Simulation summary

When N on the Ga site (N_Ga) in alpha-GaN (charge -2, spin 1, about C1 symmetry, nucleus: Ga with 4 N at 1.91 to 1.94 Å, 2.72 Å from the atom with the most spin) is calculated with r2SCAN on HSE06 geometries (remark: the state is in doubt; the ground state is unsure; the isotropic part lacks core polarization; in a test radical the isotropic part was over 25% off the all-electron value), the ⁶⁹Ga isotropic hyperfine coupling is 153 MHz and the anisotropic part (A∥ − a_iso)/2 of the ⁶⁹Ga hyperfine interaction is 10.6 MHz.
When the complex formed by a substitutional Be impurity at the Ga site and a substitutional Si impurity at the Ga site (Be_Ga–Si_Ga) in beta-Ga2O3 (#12) (charge +1, spin 1/2, on the Ga site with 4 O at a mean 1.84 Å and the Ga site with 4 O at a mean 1.84 Å, about Cs symmetry, nucleus: Ga with 4 O at 1.83 to 1.89 Å, 4.37 Å from the atom with the most spin) is calculated with DFT-HSE06 (remark: the isotropic part lacks core polarization), the ⁶⁹Ga isotropic hyperfine coupling is -2.81 MHz and the anisotropic part (A∥ − a_iso)/2 of the ⁶⁹Ga hyperfine interaction is 0.20 MHz.